First-principles data

[r2SCAN+rVV10] hydroxylated m-ZrO2(-111), bridging OH coverage 4.5 nm⁻², reaction MoCl5 → MoCl4* + Cl* at a full inhibitor layer of aniline (bound by aniline + OH* → C6H6N* + H2O; 2.3 per nm²), less one molecule per cell,, 1.33 nm² cell (remark: not checked against measurements): transition-state energy relative to the separated reactants = -2.17 eV, reaction barrier from the adsorbed state = 0.53 eV, shift of the transition-state energy by the inhibitor, inhibited less uninhibited surface, each at its best site = 0.77 eV, reaction energy from the separated reactants to the adsorbed products = -2.60 eV
[DFT-PBEsol] alpha-quartz SiO2 (space group P3221), F interstitial, in the lowest form on its migration path (remark: a rival form or path lies close; not checked against measurements): relaxation volume in charge state -1 with the Fermi level at the valence band maximum = 24.6 Å³, relaxation volume of the defect with charge -1, electron chemical potential at the CBM = 12.1 Å³
[PBEsol on r2SCAN+rVV10 geometries] Si impurity replacing Zr at the 180° DW on (100) in the polar o-phase (Pca2_1) of ZrO2, with the tetragonal pattern kept and the polar layers in register, charge 0, defect at (0, 0, 0) of the non-polar parent's cell, one defect per 51 Å² of wall (remark: not checked against measurements; the defect partly reverses its neighbours; the two domains differ here, though by symmetry they shouldn't; the wall slides freely from some places; the fixed cell favours places midway through a step): defect-to-DW binding energy (positive means attraction) = 0.376 eV
[r2SCAN+rVV10] Ti(OMe)4 adsorbed on Ir(111), with a quarter layer of O in fcc hollows (2×2), coverage 0.98 per nm², intact (remark: a bond of the surface opens): deformation energy of the surface = 2.27 eV, adsorbate distortion energy = 2.84 eV, interaction energy of the deformed adsorbate and surface = -7.84 eV, Ec^nl contribution to E_ads = -1.06 eV
[DFT-PBEsol] wurtzite AlN with Si on 6.25% of the cation sites and compensating vacancies on 2.08% of the cation sites, (0001) film at 0% biaxial strain, one quasi-random Al44Si3N48 cell, single domain (remark: not checked against measurements): C11 = 367 GPa, C12 = 131 GPa, C13 = 103 GPa, C33 = 343 GPa, C44 = 108 GPa
[DFT-r2SCAN] Ta2N (space group P-31m), neutral N vacancy defect, the lowest of the inequivalent N sites, removed N referred to the pure element (remark: not checked against measurements): E_f = 3.34 eV
[DD-PBE0 on HSE06 geometries] wurtzite AlN (space group P63mc), P on N's site, charge +3, spin 1/2, about C1 symmetry, nucleus: Al with 3 N at 1.83 to 1.85 Å and 1 P at 2.51 Å, 2.51 Å from the atom with the most spin (remark: a lower, rearranged state exists): ²⁷Al CQ = 21.6 MHz, spin density integrated over the atom's Voronoi cell = 0.061 electrons
[optB88-vdW//r2SCAN+rVV10] clean tungsten (110) surface, reaction [O]* + MoCl5 → Cl* + [O]MoCl4 at a full inhibitor layer of butanoic acid (bound by nPrCOOH → C4H7O* + O* + ½ H2; 4.0 per nm²), 1.48 nm² cell (remark: not checked against measurements): overall reaction energy, separated reactants to separated products = 0.67 eV
[PBEsol on r2SCAN+rVV10 geometries] shorted metal-ferroelectric-metal structure of Pca2_1 HfO2(001) with W(110) as top and bottom electrodes, 8 cation planes thick, bcc W strained to fit the film, abrupt single-domain model, polarization counted from cubic fluorite (remark: not checked against measurements): through-thickness electric field in the film (positive along P, negative against it) = 1.4 MV/cm
[DFT (LDA)] polar orthorhombic (Pca21) ZrO2 with Ba on 3.12% of the cation sites and compensating vacancies on 1.56% of the O sites, (111) film at +1% biaxial strain, one quasi-random Zr31BaO63 cell, lowest unconstrained path found for polarization reversal in 32 formula units (remark: not checked against measurements): polarization switching barrier = 42.1 meV per formula unit
[RPBE//r2SCAN+rVV10] clean copper (111) surface, reaction CoCp2 → CoC5H5* + C5H5* (CoCp2 = bis(cyclopentadienyl)cobalt), 0.88 nm² cell (remark: r2SCAN+rVV10 missed its lab check on barriers; a higher saddle may lie on the way): reaction barrier from the adsorbed state = 2.14 eV, transition-state energy relative to the separated reactants = 2.17 eV
[transition-state theory on PBEsol] isolated Ru adatom at the A step of stepped Ru(0001), the step having a square microfacet and Al in every third edge site (remark: the same calculation in r2SCAN+rVV10 missed its lab check on barriers; the added element's arrangement is assumed): hopping rate per path for step descent at 25 °C = 2.2e-06 s⁻¹, hopping rate per path for step descent at 100 °C = 0.0095 s⁻¹, hopping rate per path for step descent at 250 °C = 130 s⁻¹, hopping rate per path for step descent at 400 °C = 25000 s⁻¹
[DFT-HSE06] vacant O site near the interface of amorphous Al2O3 on bixbyite-phase In2O3(001), 0.0 Å into the bixbyite In2O3 from interface 1 (remark: one site in one model; a metastable level; this method missed its lab check): ε(+1/0) − E_VBM of bixbyite In2O3 = 1.95 eV
[DFT-r2SCAN] amorphous Ga2O3 with one added Li atom, charge +1, mean over cells (remark: not checked against measurements; a learned potential made the glass): activation barrier for moving 10 Å from the ground-state site = 1.87 eV
[PBEsol on r2SCAN geometries] amorphous TiO2 with one added Mo atom, charge +6, mean over cells (remark: not checked against measurements; a learned potential made the glass; a saddle is unconfirmed; a lower path may be missing): activation barrier for moving 10 Å from the ground-state site = 5.15 eV
[r2SCAN with semicore states] amorphous In-Zn oxide (In:Zn = 1:1), O atom (bonded to 2 In and 2 Zn at 1.97 to 2.23 Å), defect-free, quenched sample 4 (remark: such values missed their lab check; a learned potential made the glass): ¹⁷O quadrupolar coupling constant C_Q = -2.08 MHz